Q: What does LAK give for Pt4GeV in P-6m2 (-1.2% biaxial strain in the (0001) plane)?
A: The calculated electronic band gap is 0.00 eV.